Simulation summary

We ran optB88-vdW on BaLu2O4 (Fd-3m) and found that its calculated bandgap is 2.90 eV.
We ran GW (G0W0 from r2SCAN) on Sb2Se2Te (C2/m) and found that its calculated bandgap is 0.61 eV.